Computed values

According to r2SCAN+rVV10, a ZnO(10-10)/tetragonal ZrO2(001) stack has a work of separation of 1.34 J/m², a shortest distance across of 1.95 Å and an interface dipole of -0.664 eV.
At the r2SCAN+rVV10 level, Im-3m W(100) on Cmcm InBr(010) (remark: this method failed a lab check: work of separation) shows a work of separation of 1.57 J/m².
At the r2SCAN+rVV10 level, R3m BaTiO3(11-20) on P-4m2 HgCdTe2(100) [zincblende (110)] shows a work of separation of 0.489 J/m², a shortest distance across of 2.29 Å and an interface dipole of -0.823 eV.
According to DFT-r2SCAN, GaSb(001) contacted by TiSi2 has an interface energy of 1.24 J/m².
According to r2SCAN+rVV10, the As(01-12)/single-layer MoSe2 junction has a unrelaxed work of separation of 0.387 J/m², a spacing of 3.27 Å, a work function of the contact of 4.54 eV and a change of vacuum level on adding the sheet of -0.0594 eV.
According to r2SCAN+rVV10 with HSE06 band edges, the HfS2(0001)/RuSb2(110) heterojunction has a valence offset (film less substrate) of -0.973 eV and a conduction offset (film less substrate) of 0.352 eV.
According to PBE0, orthorhombic perovskite GdGaO3 has a volume of 11.2 Å³/atom.
At the r2SCAN+rVV10 level, a KNdS2(0001)/SbI3(0001) stack shows a work of separation of 0.206 J/m², a shortest distance across of 3.61 Å and an interface dipole of -1.30 eV.